Simulation summary

orthorhombic Hf2SnBaO6 (No. 38) by PBE => enthalpy of formation -2.9 eV/atom
orthorhombic Nb2Pd3Se8 (No. 55), at 1.5 GPa by PBEsol => a-axis length 10.39 angstrom, cell parameter along the b axis 14.89 angstrom, c lattice constant 3.522 angstrom, ρ 6.929 g/cc, average nearest-neighbor distance ⟨dNN⟩ 2.463 angstrom, distance from palladium to the closest atom in its first coordination shell 2.407 angstrom
CuCl (cuprous chloride), 2D sheet by PBEsol => average nearest-neighbor distance ⟨dNN⟩ 2.347 angstrom, vertical distance between the top and bottom atoms 3.345 angstrom, a-axis length 3.713 angstrom, average of the 4 shortest interatomic distances from the Cl site 2.358 angstrom
3R-MoS2 (R3m), +1.5% biaxial strain in the (0001) plane by r2SCAN+rVV10 => strain energy 6.731 meV/atom, average in-plane normal stress (+ tensile, − compressive) 4.096 GPa
orthorhombic TaTiC2 (No. 59), +2.4% uniaxial strain along [100] by PBEsol => DOS near EF (about ±0.2 eV) 0.298 states/eV per atom, strain energy 9.599 meV/atom, uniaxial stress σ (positive in tension) 11.94 GPa
chalcopyrite beryllium silicon nitride, -0.8% uniaxial strain along [001] by PBEsol => lowest Γ-point phonon frequency excluding acoustic modes (imaginary reported as negative) 435.4 1/cm, average electronic part of the relative permittivity 4.610, static refractive index n(0) averaged over directions 2.147, double refraction (ne − no) 0.006
trigonal Al2GaYN4 (No. 156), on the lattice of InGaAl2N4 by HSE03 => calculated electronic band gap 2.9 eV
orthorhombic ZrWTa2Si4 (No. 25) by r²SCAN => DOS near EF (about ±0.2 eV) 0.370 states/eV per atom
SbBP2 (P3m1), at 3 GPa by rSCAN => calculated electronic band gap 0.0 eV
orthorhombic ZnTe2O5 (No. 60) by HSE06 => calculated smallest direct gap 3.317 eV
SnSe2 (tin(IV) selenide), 2D sheet by HSE06@PBE => calculated electronic band gap 1.4 eV
monoclinic CuCo7Ta4 (No. 12), -1% biaxial strain in the (100) plane by AM05 => DOS near EF (about ±0.4 eV) 1.333 states/eV per atom, strain energy 4.209 meV/atom, average in-plane normal stress (+ tensile, − compressive) -5.750 GPa
monoclinic SnPbAg2S4 (No. 12), +0.8% uniaxial strain along [100] by PBEsol => largest Ag–ligand distance in the first coordination shell 2.721 angstrom, average lateral strain -0.280 %
orthorhombic TiHfGe2 (No. 51), -1.5% biaxial strain in the (001) plane by LDA => volume per atom 16 Å³ per atom
trigonal Sn2Ge3Si3 (No. 156), at 4 GPa by rev-vdW-DF2 => calculated electronic band gap 0.0 eV
BaPbSn2O6 (Pmm2), at 8 GPa by PBE => a-axis length 4.097 angstrom, cell parameter along the b axis 8.176 angstrom, c lattice constant 4.099 angstrom, ρ 8.199 g/cc, average nearest-neighbor distance ⟨dNN⟩ 2.176 angstrom, distance from tin to the closest atom in its first coordination shell 2.025 angstrom
rhombohedral FeAlBi2O6 (No. 146) by PBEsol (remark: not the ground state) => lowest Γ-point phonon frequency excluding acoustic modes (imaginary reported as negative) 87.31 1/cm
antifluorite potassium hexachlorostannate(IV), +1.5% biaxial strain in the (001) plane by PBE => strain energy 0.461 meV/atom, average in-plane normal stress (+ tensile, − compressive) 0.234 GPa
cubic MnSe2 (manganese diselenide) (No. 205), no spin by SCAN => volume per atom 16 Å³ per atom
GeSiN2O (Cc), -2% uniaxial strain along [010] by PBEsol (remark: without LO-TO splitting) => highest-frequency Γ mode without LO–TO splitting 979 1/cm
cubic AuCa2N (No. 225), at 7.5 GPa by WC (remark: doubtful: the gap is so narrow that the bands may be inverted) => effective mass of electrons 0.13 m0
rhombohedral CdI2 (cadmium(II) iodide) (No. 166) by PBEsol => calculated electronic band gap 1.9 eV; vs lab value: CdI2 (phase not stated): band gap = 3.48 eV
ZrNb3Mo2N6 (P3m1), +1.2% biaxial strain in the (0001) plane by PET-OMAD-S (machine-learned potential) => volume per atom 11 Å³ per atom
hexagonal SnGe2C (No. 187) by PET-OMAD-S (machine-learned potential) => elastic constant C44 46.20 GPa
TiC (P63/mmc) by PBEsol => elastic constant C33 558.0 GPa, elastic constant C44 147.0 GPa
Li2SnF6 (P-31m), +1% uniaxial strain along [11-20] by HSE06 => calculated electronic band gap 7.3 eV
wurtzite indium(III) nitride (No. 186), +2.4% biaxial strain in the (0001) plane, other dimensions held by PBEsol => strain energy 16.28 meV/atom, average in-plane normal stress (+ tensile, − compressive) 6.973 GPa
hexagonal MoTaN2 (No. 187) by MS2 => DOS near EF (about ±0.2 eV) 0.472 states/eV per atom, mean Fermi velocity ⟨vF⟩ 4.547 10⁵ m/s
rhombohedral SnCu4Sb10 (No. 160) by PBE => a-axis length 8.843 angstrom, c lattice constant 21.81 angstrom, ρ 5.365 g/cc, average nearest-neighbor distance ⟨dNN⟩ 2.567 angstrom
rhombohedral GaIn3O6 (No. 146), +1.2% biaxial strain in the (0001) plane by r2SCAN+D3(BJ) => strain energy 4.019 meV/atom, average in-plane normal stress (+ tensile, − compressive) 4.451 GPa
hexagonal Sn2Cu3Au3 (No. 187) by PBE => volume per atom 18 Å³ per atom
trigonal CSi3 (No. 156), -1.2% biaxial strain in the (0001) plane by MACE-MPA-0 (machine-learned potential) (remark: doubtful: it relaxed to a cell whose proportions differ from the given one's by over 8%) => strain energy 0.698 meV/atom, average in-plane normal stress (+ tensile, − compressive) -0.581 GPa